Computed values

With DD-PBE0 on HSE06 geometries, we obtain for a Sc–Ta defect pair (Sc_Hf–Ta_Hf) in orthorhombic hafnium oxide (HfO2) [Pca2_1, #29] (charge -1, spin 1/2, about C1 symmetry, nucleus: Hf with 7 O at 2.01 to 2.25 Å, 3.9 Å from the atom with the most spin) (remark: hardly checked against measurements for such a metal; the electron may be partly the host's own; the isotropic part lacks core polarization) a ¹⁷⁷Hf isotropic hyperfine parameter a_iso of 7.82 MHz and a dipolar ¹⁷⁷Hf hyperfine coupling constant T (A∥ = a_iso + 2T) of 0.55 MHz. With DD-PBE0 on HSE06 geometries, we obtain for a La–Si defect pair (La_Hf–Si_Hf) in HZO (HfZrO4) [Pc, #7] (polar orthorhombic phase, Hf and Zr in alternate (001) planes, charge 0, spin 1/2, about C1 symmetry, nucleus: Hf with 7 O at 2.07 to 2.20 Å, 2.14 Å from the atom with the most spin) (remark: a lower, rearranged state exists; the isotropic part lacks core polarization) a ¹⁷⁷Hf isotropic hyperfine parameter a_iso of -13.7 MHz and a dipolar ¹⁷⁷Hf hyperfine coupling constant T (A∥ = a_iso + 2T) of -0.49 MHz.